{"compound": "Hf2Nb7", "space_group": "C2/m", "method": "PET-OMat-S (machine-learned potential)", "θ_D from the mean sound velocity [K]": 203.7}
{"compound": "orthorhombic HfSi (hafnium monosilicide)", "space_group": "Cmcm", "method": "PET-OMAD-S (machine-learned potential)", "θ_D from the mean sound velocity [K]": 361.1}
{"compound": "monoclinic MgMn₃SeTe₃", "space_group": "C2", "method": "PET-OMat-S (machine-learned potential)", "θ_D from the mean sound velocity [K]": 179.6}
{"compound": "monoclinic NaLi₃H₄Se₄", "space_group": "C2", "method": "PET-MAD-S 1.6+D3(BJ) (machine-learned potential)", "θ_D from the mean sound velocity [K]": 207.9}
{"compound": "HgGeSb2", "space_group": "R-3m", "method": "PBEsol", "θ_D from the mean sound velocity [K]": 189.1}
{"compound": "AgAuCdGeTe4", "space_group": "I-4", "method": "SevenNet-l3i5 (machine-learned potential)", "θ_D from the mean sound velocity [K]": 134.4}
{"compound": "MgHfPtPd", "space_group": "F-43m", "method": "PBEsol", "θ_D from the mean sound velocity [K]": 246.4}
{"compound": "Ag2Te", "space_group": "P212121", "method": "r²SCAN", "θ_D from the mean sound velocity [K]": 166.2, "lab value": "Ag2Te (α, monoclinic, P21/c): Debye temperature 150 K (80 K)"}
{"compound": "monoclinic Pb₃WO₆", "space_group": "C2/m", "method": "MACE-MPA-0 (machine-learned potential)", "θ_D from the mean sound velocity [K]": 226.8}
{"compound": "tetragonal HfRhNiZn", "space_group": "I4̄m2", "method": "PBEsol", "θ_D from the mean sound velocity [K]": 319.0}
{"compound": "PbBi2HfO6", "space_group": "R3", "method": "PBEsol", "θ_D from the mean sound velocity [K]": 157.9}
{"compound": "hexagonal MoPd₃", "space_group": "P6₃/mmc", "method": "SOGGA11", "θ_D from the mean sound velocity [K]": 349.5}
{"compound": "hexagonal MoPtCu", "space_group": "P6̄m2", "method": "HSE06", "θ_D from the mean sound velocity [K]": 380.3}
{"compound": "monoclinic TaNb₃BC₃", "space_group": "Cm", "method": "PET-OMat-S (machine-learned potential)", "θ_D from the mean sound velocity [K]": 522.2}
{"compound": "Mo4Rh3Pt", "space_group": "Cmm2", "method": "PBEsol", "θ_D from the mean sound velocity [K]": 490.5}
{"compound": "Sn5HgSe6", "space_group": "C2/m", "method": "PBEsol", "θ_D from the mean sound velocity [K]": 185.2}
{"compound": "tetragonal LaCrO₄ (lanthanum chromate(V))", "space_group": "I4₁/a", "method": "MACE-MPA-0 (machine-learned potential)", "θ_D from the mean sound velocity [K]": 387.2}
{"compound": "MgIr2In", "space_group": "P4/mmm", "method": "PBEsol", "θ_D from the mean sound velocity [K]": 334.8}
{"compound": "Zr2GaP", "space_group": "R-3m", "method": "PBEsol", "θ_D from the mean sound velocity [K]": 323.9}
{"compound": "monoclinic CSi₅", "space_group": "P2/m", "method": "r²SCAN", "θ_D from the mean sound velocity [K]": 712.7}
{"compound": "tetragonal ScZn₂Ga", "space_group": "P4/mmm", "method": "PBEsol", "θ_D from the mean sound velocity [K]": 370.8}
{"compound": "rhombohedral Rb₄MgP₂", "space_group": "R3̄m", "method": "PBEsol", "θ_D from the mean sound velocity [K]": 158.5}
{"compound": "monoclinic Co₂CuAl₅", "space_group": "Pm", "method": "PBEsol", "θ_D from the mean sound velocity [K]": 521.4}
{"compound": "orthorhombic RhPt₃", "space_group": "Pmmm", "method": "PBEsol", "θ_D from the mean sound velocity [K]": 306.2}